DFT results

With DFT-PBEsol, we obtain for Ti2Se2S (Immm, No. 71) (wavelength: 633, thickness: 200) a chroma C* of 5, a share of sunlight that a flat surface absorbs of 53 %, a transmittance of daylight through a film 200 nm thick of 0.0 %, a width of the hyperbolic range of photon energy of 0.00 eV and a contrast of the reflectance between polarisations at 633 nm of 6 points.

Calculations on KPd2Cd2 (I4/mmm) (wavelength: 633, thickness: 10) with DFT-r2SCAN yield a chroma C* of 10, a share of sunlight that a flat surface absorbs of 36 %, a transmittance of daylight through a film 10 nm thick of 41 %, a width of the hyperbolic range of photon energy of 0.00 eV and a contrast of the reflectance between polarisations at 633 nm of 2 points.

With DFT-r2SCAN, we obtain for gamma′-TiCo3 (wavelength: 633, thickness: 10) a chroma C* of 4, a share of sunlight that a flat surface absorbs of 39 %, a transmittance of daylight through a film 10 nm thick of 9 %, a width of the hyperbolic range of photon energy of 0.00 eV and a contrast of the reflectance between polarisations at 633 nm of 0 points.

Calculations on BaZnGe3 (I-4m2, No. 119) (wavelength: 800, thickness: 10) with DFT-PBEsol yield a chroma C* of 1, a share of sunlight that a flat surface absorbs of 37 %, a transmittance of daylight through a film 10 nm thick of 16 %, a width of the hyperbolic range of photon energy of 0.00 eV and a contrast of the reflectance between polarisations at 800 nm of 10 points.